First-principles data

At the GGA-PBEsol level, PtRh2Ru in I4/mmm shows a computed band gap of 0.00 eV.
At the PBE0-1/3 level, a V_La⁰ center in LaSeCl in Pnma (24-atom simulation cell) shows a computed HOMO-LUMO energy gap ΔE_HL of 1.954 eV, a total spin moment m_s of the cell of 1 Bohr magnetons and a largest single-site spin moment (m_max) of 0.194 Bohr magnetons.
According to HSE, a Hg_Cd center in ZnCdGeO4 in Cmcm (on 1 of 4 sublattice sites) has a computed largest energy gap near the Fermi level of 2.503 eV and a computed HOMO-LUMO energy gap ΔE_HL of 2.503 eV.
According to LAK, Ga substituting for Sn in InSnSb in P3m1 (25% Ga) has a mean density of states in a window of roughly ±0.4 eV centred on E_F of 0.344 states/eV per atom.
According to r²SCAN, a V_In⁰ center in In2IrO6 in Pnnm (36-atom simulation cell) has a mean density of states in a window of roughly ±0.4 eV centred on E_F of 0.474 states/eV per atom.
According to rVV10, V substituting for W in WMo2Se2Te4 in P-6m2 (1 in 4) has a ΔE_sub of -0.59 eV.
At the r²SCAN level, CsHg2TlSe4 in I222 shows a median photon energy hν for optical transitions of 4.450 eV.
At the PET-MAD-S 1.6 (machine-learned potential) level, Mg5CaSe6 in P31m shows an arithmetic mean of the Voigt and Reuss shear moduli of 12.75 GPa, a VRH Young's modulus of 34.94 GPa, a frequency of the highest optical mode at Γ in the computed cell of 291.7 1/cm, a Poisson's ratio (Hill) of 0.370, a v_L (polycrystal) of 4.407 km s⁻¹ and a polycrystalline transverse sound velocity of 2.003 km s⁻¹.